Simulation summary

AgAl3As2Te2 in P-4m2, No. 115
functional: HSE06
theoretical band gap E_g: 1.53 eV

CsTaN2 in I-42d
functional: DD-r²SCANH with spin-orbit coupling
E_g^dir − E_g (DD-r2SCANH): 0.05 eV

MgC20N2F28 in P-1, No. 2
functional: r²SCAN+rVV10
shear modulus: 7 GPa
elastic modulus (E): 19 GPa

cristobalite-type BPO4
functional: r²SCAN
shear modulus: 66 GPa
elastic modulus (E): 148 GPa

ScVO3 in Pnma, No. 62
functional: r²SCAN+U
free energy of adsorption ΔG_ads of OH: -0.95 eV
η_OER: 1.60 V
free energy change from *OH to *O: 0.55 eV

PtGeTe in P213, neutral Te vacancy
functional: r²SCAN+rVV10
M_tot(with vacancy) − M_tot(pristine): 0.00 Bohr magnetons

AcPt3 in P6_3/mmc, No. 194
functional: r²SCAN
cell volume per atom: 20.1 Å³ per atom

Cu8Ag in I4/mmm, No. 139
functional: r²SCAN
net spin moment: 0.00 μ_B/atom